Calculations on a (010) surface slab of Y<sub>2</sub>PtGa<sub>2</sub> intermetallic (film thickness ~8 Å, plane indexed on the ordered lattice, Al replacing the outermost Ga atoms) with PBEsol yield a calculated band gap of 0.00 eV.
Calculations on a neutral La vacancy defect (Vac<sub>La</sub>) in lanthanum cobalt carbide LaCoC [P4<sub>2</sub>/mmc, tetragonal] (24-atom host supercell, chemical potentials taken from the elemental phases) with HSE06 (remark: doubtful: it includes the strain energy of another functional's geometry) yield a formation energy of 5.77 eV.
With LDA, we obtain for IrCuIn<sub>4</sub> intermetallic [Fmmm, orthorhombic] a density of states within about 0.4 eV of the Fermi level of 0.513 states/eV per atom.
Calculations on Cd3Mg2S4Se [Imm2] with r²SCAN-L (remark: doubtful: it includes the strain energy of another functional's geometry) yield a formation energy of -1.02 eV per atom.
With MS0, we obtain for the (11-20) surface of BaAgSi [P63/mmc] (4.4 Å film) a work function of 2.78 eV.
Calculations on a neutral Al vacancy defect (Vac<sub>Al</sub>) in MnIrCoAl intermetallic [F-43m, cubic] (32-atom host supercell, chemical potentials taken from the elemental phases) with LDA (remark: doubtful: it includes the strain energy of another functional's geometry) yield a formation energy of 4.24 eV.
Calculations on a neutral Mo vacancy in Zr3Nb2MoN6 [P-6m2] (48-atom cell, from the pure elements) with SG4 (remark: doubtful: it includes the strain energy of another functional's geometry) yield a formation energy of 1.25 eV.
Calculations on a neutral Cu vacancy defect (Vac<sub>Cu</sub>) (9-fold site) in LaCu<sub>4</sub>Ga<sub>6</sub> intermetallic [P-6m2, hexagonal] (33-site supercell) with HISS yield a density of states within about 0.4 eV of the Fermi level of 0.268 states/eV per atom.
With PET-OMat-S (machine-learned potential), we obtain for CoPt<sub>3</sub>Ni<sub>2</sub> intermetallic [Cmmm, orthorhombic] a bulk modulus of 195 GPa.
Calculations on the (100) surface plane of Fe<sub>2</sub>PdNi<sub>2</sub> intermetallic [P4/mbm, tetragonal] (film thickness 13.5 Å) with PBEsol yield a net magnetic moment of 1.50 μB per atom.
Calculations on a sheet of SnPS3 [R-3] (1 layer) with HSEsol yield a calculated smallest direct gap of 2.654 eV.
Calculations on the (11-20) surface plane of Ga<sub>4</sub>BAs<sub>4</sub>Sb [R3m, rhombohedral] (film thickness 7.9 Å) with rev-vdW-DF2 yield a calculated band gap of 0.78 eV.